Simulation summary

Compound  Case  Functional  Remark  e31 [C/m2]  e32 [C/m2]  e15 [C/m2]  e24 [C/m2]
Pca2₁ HfO2 with 18.8% Eu on cation sites, compensated by vacancies on 4.69% of O sites  fully relaxed (zero stress), one Hf26Eu6O61 SQS realization, single ferroelectric domain, Voigt axes 1 ∥ long lattice vector and 3 ∥ P counted from fluorite  r2SCAN meta-GGA  not checked against measurements; the polar phase is strongly distorted; a more distorted form of the stress-free polar phase is lower  1.90  0.39  0.56  1.12